Fe3PdSb8 in P2/m, No. 10
functional: DFT (r2SCAN)
field gradient Vzz (Pd): -3.99 ×10²¹ V/m²
field gradient's asymmetry (Pd): 0.91
quadrupole coupling size (Pd): 63.7 MHz
highest NQR line (Pd): 17.1 MHz